Calculated properties

N_{O}-N_{O} in hafnium dioxide (Pca21, No. 29) (charge +1, spin 1/2, on the O site with 3 Hf at a mean 2.10 Å and the O site with 3 Hf at a mean 2.10 Å, about C1 symmetry, nucleus: Hf with 5 O at 2.03 to 2.19 Å and 2 N at 2.05 to 2.19 Å, 2.05 Å from the atom with the most spin) was studied in HSE06 (remark: the electron may be partly the host's own; the isotropic part lacks core polarization), where its isotropic ¹⁷⁷Hf hyperfine coupling a equals -13.9 MHz and its axial ¹⁷⁷Hf hyperfine coupling b (A∥ = a + 2b) equals 1.42 MHz.

Within r2SCAN on r2SCAN+rVV10 geometries, a Cl atom (bonded to Al of the surface) of reacted ZrCl4 (split into Cl3Zr (on Al and O) and Cl (on Al)) on bare amorphous Al2O3 (coverage 0.90 per nm²) (remark: one small patch, and a learned potential made the glass; other products may be lower) is found to have a Bader charge of Cl (ground state) of -0.81 e, a Bader charge of Cl (with the core hole, counting its charge) of -0.01 e and an adsorbate's gain of Bader electrons with the core hole (which overstates the charge transfer) of 0.13.

an adlayer of atomic C on Al-terminated D023-ZrAl3(110) (surface cell area 1.47 nm²) was studied in optB88-vdW//rev-vdW-DF2 (remark: not checked against measurements; the surface itself rearranges; at best metastable in rev-vdW-DF2), where its mean formation energy per adsorbate (10.2 per nm², against CH4(g) and H2(g)) equals 1.68 eV.

Within rev-vdW-DF2//r2SCAN+rVV10, the reaction Co* + F* + Hacac(g) → Co(acac)* + HF(g) at a top Co atom (originally bonded to 5 F) on CoF2(110) slab (1.25 nm² surface cell) (remark: not checked against measurements; its electronic state is in doubt) is found to have a reaction energy of the ligand's uptake of -0.63 eV.

the reactant complex (RC) for the insertion reaction BBr3 + SiHCl → BBr2SiHBrCl in the gas phase (singlet state) was studied in ωB97X-D3(BJ), where its entropy at 298 K and 1 bar relative to the separated reactants equals -158.5 J/(mol K), its B-H distance (additional bond between the two reactants) equals 1.29 Å, its B-H Mayer bond order (additional bond between the two reactants) equals 0.55 and its total Hirshfeld charge on the first reactant's atoms equals -0.10 e.

O on P's site next to Zn on Ga's site in zinc-blende GaP (F-43m) (charge -1, spin 1/2, about Cs symmetry, nucleus: P with 4 Ga at 2.36 to 2.37 Å, 6.0 Å from the atom with the most spin, mean of 2 alike) was studied in HSE06 (remark: this charge is never the stable one; the isotropic part lacks core polarization), where its principal ³¹P hyperfine value (smallest in size) equals 62.0 MHz, its principal ³¹P hyperfine value (middle in size) equals 63.4 MHz and its principal ³¹P hyperfine value (largest in size) equals 77.9 MHz.

the reaction MoCp2Cl2(g) + 10/3 N2O(g) → Mo(s) + 4/3 CpH(g) + 10/3 CO(g) + 10/3 N2(g) + 2 HCl(g) was studied in rev-vdW-DF2 (remark: this method missed its lab check, putting depositions too far uphill), where its electronic reaction energy equals -2.63 eV, its reaction free energy with each gas at 1 bar (200 °C) equals -7.57 eV, its reaction free energy with each gas at 1 bar (300 °C) equals -8.47 eV and its reaction free energy with each gas at 1 bar (400 °C) equals -9.37 eV.

the decomposition of surface-bound Pt(CH3)2(CO)2 to surface-bound Pt(CH2)(CH3)(CO)2 and H on Si-terminated PtSi(011) (b < a < c) bearing an Pt precoverage of 17.7 per nm² (surface cell area 1.58 nm²) was studied in harmonic transition-state theory on rev-vdW-DF2 (remark: this method missed its lab check on clean surfaces' barriers; the surface itself rearranges; only an estimate, as no saddle converged; may be too fast, as any rise to the separated fragments isn't counted), where its log10 of the reaction probability per collision from the gas (300 °C) equals 0.0.

Within HSE06 on r2SCAN geometries, an O atom (bonded to 1 Ga and 2 Zn at 1.84 to 1.96 Å) in amorphous ternary oxide containing gallium and zinc in a mole ratio of 1 to 5 (defect-free quenched configuration #5) (remark: such values missed their lab check; a learned potential made the glass) is found to have a quadrupole coupling C_Q of ¹⁷O of 4.23 MHz.

An In atom (bonded to 6 O; 2.98 Å from the defect) at interstitial H (charge +1; as a hydroxyl; nearest metals Zn at 2.3 Å, Zn at 2.5 Å, Ga at 2.7 Å, Ga at 3.0 Å and In at 3.0 Å) in a-InGaZnO4 model prepared by cooling at 270 K/ps was studied in HSE06 on r2SCAN geometries (remark: such values missed their lab check, which had only other elements; a learned potential made the glass), where its quadrupole coupling C_Q of ¹¹⁵In equals -183 MHz.

Within binary-encounter-Bethe (BEB) theory on G0W0 levels//ωB97X-D3(BJ), gaseous Zr(NCO)4 (name: tetrakis(isocyanato)zirconium) (remark: not checked against measurements) is found to have a total electron-impact ionization cross section at 100 eV of 21.9 Å², a total electron-impact ionization cross section at 200 eV of 18.6 Å², a total electron-impact ionization cross section at 500 eV of 11.5 Å² and a total electron-impact ionization cross section at 1000 eV of 7.15 Å².

A Cl atom (bonded to Si, and to Ga of the surface) of intact adsorbed SiMe3Cl on bare GaN(10-10) (coverage 1.01 per nm²) was studied in PBEsol ΔSCF on r2SCAN+rVV10 geometries (remark: its lab check passed, but had no case like this; at best metastable, as a reacted form is lower), where its core-level Cl 2p3/2 binding energy (from the vacuum level of the adsorbate-free surface, calibrated to one measured line) equals 205.34 eV.

An S atom (bonded to 3 Co of the surface) of reacted SOCl2 (split into S (on Co), O (on Co) and 2 × Cl (on Co)) on adsorbate-free Co(0001) (adsorbed at a surface density of 1.19 × 10¹⁴ per cm²) was studied in PBEsol ΔSCF on r2SCAN+rVV10 geometries (remark: not checked against measurements; other products may be lower), where its core-level S 2p3/2 binding-energy shift (relative to S bonded to O and 2 Cl in gaseous SOCl2, after adding the adsorbate-free surface's work function) equals -7.99 eV.

Within r²SCAN, In_{Si}-Pt_{Si} in c-elemental silicon (lowest-energy configuration for each charge state) is found to have a lowest principal value of the elastic dipole (positive if it expands the crystal) (charge +1, Fermi level at the valence band top) of 4.6 eV, a middle principal value of the elastic dipole (positive if it expands the crystal) (charge +1, Fermi level at the valence band top) of 7.0 eV and a highest principal value of the elastic dipole (positive if it expands the crystal) (charge +1, Fermi level at the valence band top) of 7.0 eV.

The band of the Ti-N stretch of N bonded to two C and Ti (one mode per cell) at the reacting site after the step Ti(NMe2)4 → Ti(NMe2)3* + NMe2* on adsorbate-free Ru(0001) (cell area 1.0 nm²) was studied in rev-vdW-DF2 (remark: such values missed their lab check in r2SCAN+rVV10; the product may have lower forms), where its harmonic wavenumber equals 546 cm-1.

The etch step (*N)SiF3 + HF(g) → *NH + SiF4(g) (HF breaking the last Si-N back bond; once the site has reacted with 2 HF; the site also has a dative bond) on NH2/NH-terminated β-Si3N4(0001) (6.0 and 6.0 nm⁻², respectively) (1.50 nm² surface cell) was studied in ωB97M-V//r2SCAN+rVV10 with a CCSD(T) cluster correction (remark: r2SCAN+rVV10 missed its lab check on barriers; a higher saddle may lie on the way; other bonds change too; the by-product is still bonded; the reference surface relaxed to a lower form; the saddle covers only a later part of the step; the saddle covers only part of the step), where its reverse barrier (from the adsorbed products) equals 1.72 eV.

An N atom (bonded to 4 Ga at 1.92 to 1.97 Å; 3.2 Å from the defect's centre; 3.5 Å into the GaN from the interface at the N face (000-1) of GaN) at an N vacancy (charge -1; 3.6 Å into the GaN from the interface at the N face (000-1) of GaN) in a stack of Al0.25Ga0.75N grown pseudomorphically on GaN(0001) was studied in PBEsol ΔSCF on HSE06 geometries (remark: atoms' shifts narrowly missed their lab check; one small model of the interface; the alloy is an ordered stand-in), where its core-level N 1s binding-energy shift (relative to the mean line inside the GaN without the defect) equals -0.58 eV, its initial-state part of the N 1s shift (relative to the mean line inside the GaN without the defect) equals -0.46 eV and its final-state (screening) part of the N 1s shift (relative to the mean line inside the GaN without the defect) equals -0.12 eV.

B on Si's site next to Be on Si's site in 4H-SiC (P63mc) (4H polytype, charge -1, C1 symmetry, local vibrational mode: the 2nd highest of 3, mostly of atoms other than the defect's B and Be, in a phonon gap) was studied in r²SCAN (remark: its lab check passed, but had no case like this), where its isotope shift of the harmonic wavenumber (¹⁰B in place of ¹¹B at the defect's B) equals 0.7 cm-1.

Interstitial N in Cu2O (Pn-3m) (in the lowest form on its migration path) was studied in GGA-PBEsol (remark: a rival form or path lies close; the supercell may bias an open shell's anisotropy; not checked against measurements), where its lowest principal value of the elastic dipole (positive if it expands the crystal) (charge +1, Fermi level at the valence band top) equals 0.1 eV, its middle principal value of the elastic dipole (positive if it expands the crystal) (charge +1, Fermi level at the valence band top) equals 0.8 eV and its highest principal value of the elastic dipole (positive if it expands the crystal) (charge +1, Fermi level at the valence band top) equals 3.0 eV.

Within HSE06, N-vacancy defect near the interface between Si3N4 and Si(111) (distance to interface 1 = 1.2 Å, in a-Si3N4, Si coordination number 3) (remark: one site in one model) is found to have a net spin moment (charge state -1) of 0.00 μB and a shortest distance across the vacancy, Si-Si (charge state -1) of 2.63 Å.

The ligand transfer F* + Zn(C2H5)2 → C2H5* + ZnF(C2H5), which hands C2H5 to a top Li atom (originally bonded to 5 F) on LiF(100) (1.18 nm² cell) was studied in RPBE//r2SCAN+rVV10 (remark: not checked against measurements), where its adsorption energy before reaction (negative if bound) equals 0.41 eV and its reaction energy (from the separated reactants to the separated products) equals 2.66 eV.

Within HISS, interstitial Si near the interface of HfO2/SiO2 on Si(001) (1.3 Å into the amorphous HfO2 from interface 2, the first interface of SiO2 with HfO2, bonded to 1 Hf + 3 O at charge +2, bonded to 3 O + 1 Si at charge 0) (remark: one site in one model; includes a wider rearrangement of the stack; its depth differs with its charge; the same calculation in HSE06 missed its lab check) is found to have a transition level above valence band of Si (+2/+1) of 1.19 eV.

F_{O}-La_{Hf} in ordered Hf0.5Zr0.5O2 (Pc, No. 7) (polar orthorhombic phase, Hf and Zr in alternate (001) planes, charge -1, spin 1/2, on the O site with 1 Hf and 2 Zr at a mean 2.11 Å, about C1 symmetry, nucleus: Zr with 7 O at 2.07 to 2.21 Å, 3.31 Å from the atom with the most spin) was studied in DD-PBE0 on HSE06 geometries (remark: hardly checked against measurements for such a metal; much of the isotropic part may be the PAW potential's error; the isotropic part is numerically unsure by about 3 MHz; the orbital term is left out, and may be large; the isotropic part lacks core polarization), where its isotropic ⁹¹Zr hyperfine coupling a equals 18.3 MHz.

the H interstitial near the amorphous Al2O3/bixbyite In2O3(001) interface (2.1 Å deep on the bixbyite In2O3 side of interface 1, +1 charge state bonded to 1 O, -1 charge state bonded to 1 In) was studied in TASK (remark: one site in one model; shallow levels aren't counted; its depth differs with its charge), where its stable charge across the gap of bixbyite In2O3 equals 1 e.

Within ωB97M-V/SMD//B3LYP-D4, Si–Si bond cleavage in the silicon cluster model SiHF2-SiH3 by HF2⁻ in the presence of NH4⁺ in aqueous solution (reactants plus 3 explicit H2O, preformed etchant complex conc. 1 M, associative mechanism, alt. to lowest path found) (remark: this method missed its lab check) is found to have a Gibbs energy barrier at 25 °C (largest rise from the reactants or any minimum reached first) of 63.3 kJ/mol.

a Si vacancy near the interface of pseudomorphic Ge on Si(001) (7.5 Å into the Si from interface 1, at a site bonded to 4 Si) was studied in HSE06 (remark: one site in one model; this method missed its lab check), where its isotropic Si-29 hyperfine coupling of the atom with the most spin (charge state -1) equals -367.8 MHz.

Within HSE06 on r2SCAN geometries, interstitial Y in amorphous SiBCN containing 8% H (charge state q = +3, electron chemical potential at midgap, average over the cells' most stable sites) (remark: not checked against measurements; the glass is a bond-switching model; the guest binds to a flaw of the glass in some cells; the glass settled further in some cells) is found to have a solution energy (against a free Y atom) of -5.73 eV.

the aqueous cleavage of the Si-N bond of Si(OSi(OH)3)(OH)2-NHSiH3 (a cluster model of nitride with silica on it) by HO2⁻ (keeping its O-O bond) (3 extra explicit H2O, [etchant] = 1 M, associative pathway) was studied in r2SCAN-D4/SMD//B3LYP-D4 (remark: this method missed its lab check; the change with temperature is unreliable; ωB97M-V's Si-N barriers are far below those from measured etch rates), where its log10 of the Eyring rate per bond in s⁻¹ (80 °C, 1 mol/L of etchant) equals 7.3.

Within transition-state theory with Eckart tunneling on PBE0-D3(BJ)//ωB97X-D3(BJ), MoO2(NH2)Br + NH3 → MoO2(NH2)2 + HBr (gas-phase protonolysis) (remark: the same calculation in ωB97M-V missed its lab check on rates) is found to have a log10 of the rate constant in cm³ molecule⁻¹ s⁻¹ (100 °C, high-pressure limit) of -20.3, a log10 of the rate constant in cm³ molecule⁻¹ s⁻¹ (200 °C, high-pressure limit) of -18.9, a log10 of the rate constant in cm³ molecule⁻¹ s⁻¹ (300 °C, high-pressure limit) of -17.9 and a log10 of the rate constant in cm³ molecule⁻¹ s⁻¹ (400 °C, high-pressure limit) of -17.2.

Ti-substituted Pbca ZrO2 (antipolar orthorhombic), Ti/(all cations) = 12.5% (lattice-matched to the polar phase's (111) plane under -2% biaxial strain, own minimum-energy orientation, cation disorder from a single Zr28Ti4O64 SQS) was studied in r2SCAN+rVV10, where its volume per cation site equals 32.31 Å³ and its mean in-plane stress (positive if tensile) equals -6.7 GPa.

GaS monolayer, free-standing, with one top-side S point vacancy and one Re atom (TS for passing through the sheet) was studied in r2SCAN+rVV10 (remark: the top is a crossing of two electronic states; the highest hop lies on one face, not in the crossing), where its height above the sheet's mid-plane equals -3.64 Å, its Bader charge of Re equals 0.57 e, its Hirshfeld moment of Re equals 3.51 μB, its net spin moment equals 5 μB, its shortest Re-S distance equals 2.40 Å and its shortest Re-Ga distance equals 2.87 Å.

Within r²SCAN, near-interface H interstitial in GeO2/Ge(001) (bonded to 2 Ge (charge +1) or 1 Ge (charge -1), 7.7 Å into Ge from interface 2) (remark: one site in one model; its depth differs with its charge; the same calculation in HSE06 missed its lab check) is found to have a transition level above valence band of Ge (+1/-1) of 0.17 eV.